When Sr3CaZr4N8 (C2/m) is calculated with r2SCAN, the ΔH_f is -1.35 eV per atom.

We ran PBEsol on Al1 Au6 Y1 (C2/m) and found that its ΔH_f is -0.47 eV per atom.

When Ag2 Al1 Y4 Zn1 (R-3m) is calculated with HSE06 (remark: doubtful: it includes the strain energy of another functional's geometry), the ΔH_f is -0.40 eV per atom.

When Mg1 Pt2 Si2 (C2/m) is calculated with rVV10 (remark: doubtful: it includes the strain energy of another functional's geometry), the ΔH_f is -0.58 eV per atom.

We ran PBEsol on ordered IrSbSe0.5S0.5 (P21) and found that its ΔH_f is -0.49 eV per atom.

We ran PET-MAD-S 1.6 (machine-learned potential) on B1 N1 U1 (Cmcm) and found that its ΔH_f is -1.20 eV per atom.

When F1 La1 O3 Se1 (P-1) is calculated with HSE06, the ΔH_f is -2.47 eV per atom.

We ran optB88-vdW on Ba1 Ca1 N1 Sb1 Zn1 (P21/m) (remark: doubtful: it includes the strain energy of another functional's geometry) and found that its ΔH_f is -0.90 eV per atom.